Computed values

N-site vacancy defect within a 180° ferroelectric domain wall lying in the (21-30) plane of wurtzite AlN, array of kinks spaced 2.5 cells apart on an IDB*, wall moves as the kinks move, defect of charge +3, wall area 123 Å²/defect; HSE06 on r2SCAN+rVV10 geometries (remark: not checked against measurements; uncorrected for its images' field, which can attract the wall); easier-direction activation barrier for a domain-wall step across the defect: 0.288 eV; Ea for the wall step through the defect, harder direction: 0.290 eV; ΔE_barrier for the DW to pass the defect, overall, easier direction: 1.997 eV; overall barrier to wall passage through the defect, higher-barrier direction: 2.404 eV
amorphous gallium-zinc oxide (1:5 Ga:Zn), O atom (bonded to 4 Zn; 3.44 Å from the defect) at interstitial H (charge -1; as H on metal; nearest metals Zn at 1.6 Å, Zn at 1.7 Å, Zn at 2.2 Å, Zn at 2.8 Å and Zn at 3.2 Å); DFT-r2SCAN (remark: not checked against measurements; a learned potential made the glass; usually not the lowest form at this charge; includes a lasting rearrangement of the glass; without the cell's charged background, about 0.2 eV higher per unit of positive charge; with the core hole its sign may differ); O 1s binding energy shift without final-state effects, relative to the O average in the defect-free film: -0.31 eV; change in the atom's initial-state O 1s binding energy on introducing the defect: -0.20 eV
β-Si3N4 [P63/m, hexagonal], V_Si center, charge 0, spin 1, about Cs symmetry, nucleus: N with 3 Si at 1.74 Å, 2.79 Å from the atom with the most spin, mean of 2 alike; DFT-HSE06; ¹⁴N HFC principal value Aii (lowest in magnitude): 1.23 MHz; intermediate-magnitude principal value of the ¹⁴N hyperfine tensor: 1.28 MHz; ¹⁴N hyperfine A-tensor eigenvalue with the largest absolute value: 3.85 MHz; core spin-polarisation contribution to the ¹⁴N Fermi contact term: -0.77 MHz
free-standing (100) slab of tetragonal (P42/nmc) HfO2 with 8 cation layers, indexed with a = 3.6 Å, b = 3.6 Å, c = 5.2 Å, coverage of 1 HF per 37 Å² on each surface; HSE06 on r2SCAN+rVV10 geometries (remark: not checked against measurements; it may have no barrier to the lower form; sensitive to the arrangement of H; only metastable); absolute difference in E_vac between the top and bottom surfaces: 0.01 eV
diamond cubic Si [Fd-3m, cubic], Sc_i center, charge +1, spin 1, about C3v symmetry, nucleus: Sc with 10 Si at 2.50 to 2.82 Å, part of the defect and with the most spin; PBEsol on HSE06 geometries (remark: transition-metal guests' couplings missed their lab check; the ground state is unsure; the orbital term is left out, and may be large); scandium-45 isotropic hyperfine constant: -9.44 MHz; anisotropic hyperfine constant b of ⁴⁵Sc (A∥ = a + 2b): -2.83 MHz
bare W(110) slab, reaction HfCp(NMe2)3 → C11H22HfN3* + H* (by C-H scission; HfCp(NMe2)3 = (cyclopentadienyl)tris(dimethylamido)hafnium) at a full inhibitor layer of hexafluoroacetylacetone (enol) (bound by Hhfac → C5HO2F6* + ½ H2; 2.0 per nm²), A = 1.48 nm² per cell; r2SCAN+rVV10 (remark: not checked against measurements; a product has no bond to the surface, and might desorb); ΔE, separated reactants → adsorbed products: -1.54 eV
COOH* → CO* + OH* on the Si-terminated (10-11) surface of hexagonal MoSi2; optB88-vdW//rev-vdW-DF2 (remark: the same calculation in rev-vdW-DF2 missed its lab check; the surface itself rearranges); transition-state energy relative to the adsorbed reactant: 0.91 eV
the gas-phase dissociative ionization e⁻ + Ta(SiH3)F4 → TaF4 + SiH3⁺ + 2 e⁻; ωB97M-V//ωB97X-D3(BJ) (remark: not checked against measurements); thermodynamic threshold (T = 0 K): 10.29 eV
one N atom replacing one O atom in amorphous In-Ga oxide (In:Ga atomic ratio 2:1), original O-site coordination: 1 Ga + 2 In at 1.83, 2.03 and 2.11 Å, respectively; HSE06 (relaxed in HSE06) (remark: a learned potential made the glass; not checked against measurements, and a related check on crystals missed; one site in one model); transition level ε(+/0) measured down from the CBM: 0.50 eV; transition level ε(0/-) measured down from the CBM: 0.46 eV; transition level ε(+/-) measured from the VBM: 2.10 eV; transition level ε(+/0) measured from the VBM: 2.08 eV; transition level ε(0/-) measured from the VBM: 2.12 eV
polar orthorhombic (Pca21) HfO2 with Mg on 3.12% of the cation sites and compensating vacancies on 1.56% of the O sites, εxx = εyy = +3% referred to the polar phase's (111) plane, this phase's own lowest-energy orientation, one SQS realization, Hf31MgO63; HSE06 on r2SCAN+rVV10 geometries (remark: not checked against measurements); energy above the polar Pca2_1 film: 0.0 meV per formula unit
Kr + Pb system (two neutral atoms in free space), ΔE = E_pair − ΣE_atom, lowest electronic state identified; scalar-relativistic r2SCAN (remark: not checked against measurements; lacks spin-orbit coupling, which matters here); pair potential V(r) at r = 1.1 Å: 177.0 eV; pair potential V(r) at r = 1.2 Å: 118.7 eV; pair potential V(r) at r = 1.3 Å: 81.09 eV; pair potential V(r) at r = 1.4 Å: 56.07 eV; pair potential V(r) at r = 1.5 Å: 39.04 eV; pair potential V(r) at r = 1.6 Å: 27.29 eV
alpha-Al2O3, N_O center, zero net charge, N↑ − N↓ = 1; DFT-HSE06; on-site force constant of N along the softest direction: 10.7 eV/Å²; on-site force constant of N along the intermediate principal axis: 19.2 eV/Å²; on-site IFC of N (stiffest axis): 25.6 eV/Å²